compound & symmetry & case & method & remark & per-atom excess energy E_exc vs. bulk (0 K) [eV atom⁻¹] & excess energy per unit nominal surface area at 0 K [J m-2] \\
\hline
AlIr & #221 & isolated [111] nanowire with a diameter of 0.57 nm, made, 10-atom Al5Ir5 repeat unit & RPBE on rescaled r²SCAN geometries & not checked against measurements & 1.371 & 2.29 \\
NiAl & Pm-3m & free-standing 1.21 nm thick (110) film, 6 atomic layers & RPBE on rescaled r²SCAN geometries & not checked against measurements & 0.179 & 1.44 \\
iridium & #225 & freestanding 1.33 nm (111) film, 6 monolayers & PBEsol on rescaled r²SCAN geometries & not checked against measurements & 0.355 & 2.69 \\
Cu & Fm-3m & free-standing 0.92 nm diameter [100] nanowire, 21 atoms per repeat & RPBE on rescaled r²SCAN geometries & not checked against measurements & 0.446 & 1.37 \\